{"formula": "a free-standing (-111) film of 6 cation layers cut from monoclinic (P21/c) HfO2", "case": "bare, doped with 1 Ba for Hf and 1 O vacancy per 44 Å² cell, dopants in the second cation layer", "xc": "PBEsol on r2SCAN+rVV10 geometries", "remark": "the same calculation in r2SCAN+rVV10 missed its lab check", "segregation energy from the film's middle (negative if favorable) [eV per Ba]": -0.345}